{"compound": "copper silicide Cu5Si", "space_group": "Amm2, #38", "method": "r2SCAN", "occupation n_3d per Cu atom": 9.8, "band center ε_3d − E_F of occupied Cu states [eV]": -3.44, "occupation n_3p per Si atom": 3.3, "band center ε_3p − E_F of occupied Si states [eV]": -5.03}
{"compound": "TiCoBeGa", "space_group": "F-43m", "method": "r2SCAN", "occupation n_4p per Ga atom": 2.4, "gallium 4p band centre (filled states only, valence band top at zero) [eV]": -3.64}
{"compound": "BaZnCl4", "space_group": "Pnna", "method": "r2SCAN+rVV10", "occupation n_5p per Ba atom": 6.0, "barium 5p band centre (filled states only, valence band top at zero) [eV]": -10.48, "occupation n_3d per Zn atom": 10, "zinc 3d band centre (filled states only, valence band top at zero) [eV]": -4.72, "occupation n_3p per Cl atom": 5.7, "chlorine 3p band centre (filled states only, valence band top at zero) [eV]": -1.20}
{"compound": "rhodium iridium zinc silicide RhIrZnSi", "space_group": "F-43m, #216", "method": "r2SCAN", "occupation n_4d per Rh atom": 8.6, "band center ε_4d − E_F of occupied Rh states [eV]": -3.67, "occupation n_5d per Ir atom": 8.3, "band center ε_5d − E_F of occupied Ir states [eV]": -3.95, "occupation n_3d per Zn atom": 10, "band center ε_3d − E_F of occupied Zn states [eV]": -8.21}
{"compound": "Co-Ni-Rh compound Co5Ni4Rh", "space_group": "P1, #1", "method": "r2SCAN", "occupation n_3d per Co atom": 7.7, "band center ε_3d − E_F of occupied Co states [eV]": -2.92, "occupation n_3d per Ni atom": 8.8, "band center ε_3d − E_F of occupied Ni states [eV]": -2.34, "occupation n_4d per Rh atom": 8.4, "band center ε_4d − E_F of occupied Rh states [eV]": -3.34}
{"compound": "Ag-Au-Sn compound Ag8Au2Sn", "space_group": "C2/m, #12", "method": "r2SCAN", "occupation n_5p per Sn atom": 3.2, "band center ε_5p − E_F of occupied Sn states [eV]": -3.44}
{"compound": "Th2Zn17-type Dy2Zn17", "method": "r2SCAN", "occupation n_5d per Dy atom": 3.2, "band center ε_5d − E_F of occupied Dy states [eV]": -2.18, "occupation n_3d per Zn atom": 10, "band center ε_3d − E_F of occupied Zn states [eV]": -7.80}
{"compound": "MgB12H12", "space_group": "Cc, #9", "method": "r2SCAN+rVV10", "occupation n_2p per B atom": 2.5, "boron 2p band centre (filled states only, valence band top at zero) [eV]": -2.70, "occupation n_1s per H atom": 1.0, "hydrogen 1s band centre (filled states only, valence band top at zero) [eV]": -2.87}
{"compound": "lanthanum gallium bismuth oxide La4GaBiO", "space_group": "Cmcm, #63", "method": "r2SCAN+rVV10", "occupation n_2p per O atom": 4.6, "band center ε_2p − E_F of occupied O states [eV]": -5.25}
{"compound": "KSr2YI8", "space_group": "P2/m", "method": "r2SCAN+rVV10", "occupation n_3p per K atom": 6.0, "potassium 3p band centre (filled states only, valence band top at zero) [eV]": -12.43, "occupation n_4d per Y atom": 1.7, "occupation n_5p per I atom": 5.6, "iodine 5p band centre (filled states only, valence band top at zero) [eV]": -1.17}
{"compound": "ordered Ag7In0.5Ga0.5", "space_group": "Amm2, #38", "method": "r2SCAN", "occupation n_4d per Ag atom": 9.9, "band center ε_4d − E_F of occupied Ag states [eV]": -4.84, "occupation n_5s per In atom": 1.3, "band center ε_5s − E_F of occupied In states [eV]": -6.06, "occupation n_5p per In atom": 2.6, "band center ε_5p − E_F of occupied In states [eV]": -3.62}
{"compound": "Cs6HI3Cl2", "space_group": "C2/m, #12", "method": "r2SCAN+rVV10", "occupation n_3p per Cl atom": 5.8, "chlorine 3p band centre (filled states only, valence band top at zero) [eV]": -2.43}